DFT (PBE) predicts that dysprosium yttrium nickel silicide (DyYNi4Si4) in P4/mmm has an E_f of -0.86 eV atom⁻¹.
HSE06@PBE predicts that magnesium cadmium mercury telluride (Mg2CdHgTe4) in Cm (+1.5% equibiaxial strain in (001), other strain components zero) has a calculated E_gap of 1.64 eV.
r2SCAN meta-GGA predicts that BaNi2Si2O7 in Cmcm has a net magnetization of 0.00 μB/atom.
DFT (PBE) gives lead hafnium titanium oxide (Pb2HfTiO6) in Amm2 (remark: without LO-TO splitting) a highest optical phonon frequency at Γ of 772 cm⁻¹.